Nb10SeO3 (Amm2)
functional: MACE-MPA-0 (machine-learned potential)
remark: doubtful: it includes the strain energy of another functional's geometry
ΔH_mix relative to Nb5O2 (I4/mmm) and Nb5Se2 (I4/mmm): 86.38 meV atom⁻¹